rev-vdW-DF2 gives Ti(N(CH3)2)2(NH)Cl2 adsorbed on N/Ti-terminated TiN(100) a shortest Ti-N distance (adsorbate Ti, surface N) of 2.12 Å, a shortest bond from adsorbate Ti to surface Ti of 2.92 Å, a shortest N-Ti distance (adsorbate N, surface Ti) of 1.95 Å, a shortest Cl-Ti distance (adsorbate Cl, surface Ti) of 2.45 Å, a r$_{max}$(Ti–N), adsorbate-internal bonds of 2.22 Å and an internal C-N bond length of the adsorbate of 1.47 Å.